First-principles data

We ran r2SCAN with HSE06 band edges on Ga_i in ordered inverse spinel MgGa2O4 in P4122, No. 91 and found that its charge-state transition level (+/0) referenced to the VBM is 4.71 eV and its donor ionization energy (+/0) is 0.04 eV.

We ran r2SCAN meta-GGA on the Ti_Hf–N_i pair in m-HfO2 (remark: Ti_Hf–N_i(-3) can rearrange into a lower defect; Ti_Hf–N_i can rearrange into a lower defect) and found that its charge-state transition level (-/3-) referenced to the VBM is 2.77 eV.

When the S_N–Si_Al pair in wurtzite AlN in P63mc, No. 186 is calculated with r2SCAN meta-GGA (remark: at or just beyond a band edge in HSE06), the charge-state transition level (0/2-) referenced to the VBM is 5.33 eV.

We ran HSE06 hybrid DFT on V_Se in Mg2Ga2SeS4 in P-3m1, No. 164 (remark: further charges may be stable) and found that its charge-state transition level (2+/+) referenced to the VBM is 1.20 eV, its charge-state transition level (2+/+) under the CBM is 0.14 eV, its charge-state transition level (+/0) referenced to the VBM is 1.31 eV and its donor ionization energy (+/0) is 0.03 eV.